DFT results

the (10-17) Ca4MgSe5 surface in #166 (outermost layer half a layer of Mg, subsurface Se) was studied in r2SCAN+rVV10, where its outer atoms move out from slab middle (Mg) equals -0.70 Å. Within r2SCAN+rVV10, the (10-10) ordered Ba0.5Sr0.5As surface in #189 (outermost layer Ba, subsurface 2 As) is found to have an outer atoms move out from slab middle (Ba) of 0.04 Å. the (001) ordered BeGeAs0.5P1.5 surface in #5 (outermost layer half a layer of As, subsurface Be) was studied in DFT (r2SCAN), where its outer atoms move out from slab middle (As) equals -0.10 Å. the (10-11) MgRhF6 surface in #148 (outermost layer half a layer of Mg, subsurface F) was studied in DFT (r2SCAN), where its outer atoms move out from slab middle (Mg) equals -1.35 Å. the (10-11) HgCd2O3 surface in #166 (outermost layer half a layer of O, subsurface Cd) was studied in DFT (r2SCAN), where its outer atoms move out from slab middle (O) equals -0.31 Å. Within DFT (r2SCAN), the (010) double perovskite Sr2YTaO6 surface (outermost layer O, subsurface O and SrO) is found to have an outer atoms move out from slab middle (O) of -0.36 Å. the (101) USb2O6 surface in #12 (outermost layer O (out of SbO2), subsurface O, SbO (out of SbO2) and U) was studied in r2SCAN+rVV10, where its outer atoms move out from slab middle (O) equals -0.12 Å. Within DFT (r2SCAN), the (201) WMnIr6 surface in #123 (outermost layer WMnIr6, subsurface WMnIr6) is found to have an outer atoms move out from slab middle (Ir) of -0.06 Å, an outer atoms move out from slab middle (W) of -0.12 Å and an outer atoms move out from slab middle (Mn) of 0.10 Å. Within r2SCAN+rVV10, the (10-1) MoSbOF9 surface in #14 (outermost layer O, subsurface F, F (out of SbF2), Mo, 2 F, F, F, F, F, O, SbF (out of SbF2), F, SbF2 and Mo) is found to have an outer atoms move out from slab middle (O) of -0.09 Å. Within DFT (r2SCAN), the (21-34) Ca3MoO6 surface in #148 (outermost layer Ca, subsurface CaO3) is found to have an outer atoms move out from slab middle (Ca) of -0.23 Å. Within DFT (r2SCAN), the (111) surface of Ru2CrGe in Fm-3m (ending in half a plane of Ge over Ru) is found to have an outer atoms move out from slab middle (Ge) of -0.18 Å. Within r2SCAN+rVV10, the (001) ZrS3 surface in #11 (outermost layer 2 S, subsurface Zr) is found to have an outer atoms move out from slab middle (S) of 0.01 Å. the (100) BaTi2O5 surface in #62 (outermost layer Ba, subsurface O and O) was studied in DFT (r2SCAN), where its outer atoms move out from slab middle (Ba) equals -0.53 Å. Within DFT (r2SCAN), the (103) PrRu2P2 surface in #139 (outermost layer Ru, subsurface P) is found to have an outer atoms move out from slab middle (Ru) of -0.20 Å. Within r2SCAN+rVV10, the (210) antiperovskite K3AuO surface (outermost layer half a layer of KAu, subsurface K2O) is found to have an outer atoms move out from slab middle (K) of -0.24 Å and an outer atoms move out from slab middle (Au) of -0.37 Å. the (001) SmZn2Al2 surface in #139 (outermost layer half a layer of Sm, subsurface Zn) was studied in DFT (r2SCAN), where its outer atoms move out from slab middle (Sm) equals -0.33 Å. Within DFT (r2SCAN), the (0001) SmH3 surface in #165 (outermost layer 3 H, subsurface H) is found to have an outer atoms move out from slab middle (H) of -0.02 Å. The (10-14) surface of CsTbS2 in R-3m (ending in S over CsTb) was studied in r2SCAN+rVV10, where its outer atoms move out from slab middle (S) equals -0.04 Å. the (001) Cs2MnSnTe4 surface in #70 (outermost layer Cs, subsurface 2 Te) was studied in r2SCAN+rVV10, where its outer atoms move out from slab middle (Cs) equals -0.02 Å. the (100) Sr2GaSbO6 surface in #87 (outermost layer 2 O, subsurface Sr2GaSbO2) was studied in DFT (r2SCAN), where its outer atoms move out from slab middle (O) equals -0.09 Å. Within DFT (r2SCAN), the (11-2) surface of BaMg2Si2O7 in C2/c (ending in Ba over BaO and 4 O) is found to have an outer atoms move out from slab middle (Ba) of -0.42 Å. Within r2SCAN+U, the (011) Sr3Fe2O5 surface in #71 (outermost layer half a layer of O, subsurface Fe, O and Sr) is found to have an outer atoms move out from slab middle (O) of 0.09 Å. the (101) SmPdSn surface in #62 (outermost layer Sm, subsurface SmPdSn) was studied in DFT (r2SCAN), where its outer atoms move out from slab middle (Sm) equals -0.19 Å. the (210) NiAsSe surface in #198 (outermost layer Se (out of AsSe), subsurface half a layer of Ni, As (out of AsSe) and Ni) was studied in DFT (r2SCAN), where its outer atoms move out from slab middle (Se) equals -0.01 Å. The (0001) surface of Ba6Y2W3O18 in R-3m (ending in Ba over 3 O) was studied in DFT (r2SCAN), where its outer atoms move out from slab middle (Ba) equals -0.25 Å. the (0001) Na2Se2 surface in #194 (outermost layer half a layer of Na, subsurface Se) was studied in r2SCAN+rVV10, where its outer atoms move out from slab middle (Na) equals -0.63 Å. the (310) Sc6As2S surface in #12 (outermost layer As, subsurface Sc) was studied in DFT (r2SCAN), where its outer atoms move out from slab middle (As) equals -0.01 Å. Within DFT (r2SCAN), the (131) Sc2S3 surface in #12 (outermost layer Sc2S3, subsurface Sc2S3) is found to have an outer atoms move out from slab middle (Sc) of -0.15 Å. The (101) surface of BaLaO in P4/nmm (ending in Ba over O) was studied in r2SCAN+rVV10, where its outer atoms move out from slab middle (Ba) equals -0.12 Å. the (001) NaS2 surface in #122 (outermost layer Na, subsurface 2 S and 2 S) was studied in DFT (r2SCAN), where its outer atoms move out from slab middle (Na) equals -0.34 Å. Within r2SCAN+rVV10, the (010) AgC2S2O6F6 surface in #2 (outermost layer O, subsurface F) is found to have an outer atoms move out from slab middle (O) of -0.04 Å. the (10-1) YSc5N6 surface in #12 (outermost layer YSc5N6, subsurface YSc5N6) was studied in DFT (r2SCAN), where its outer atoms move out from slab middle (N) equals -0.07 Å, its outer atoms move out from slab middle (Sc) equals -0.09 Å and its outer atoms move out from slab middle (Y) equals 0.11 Å.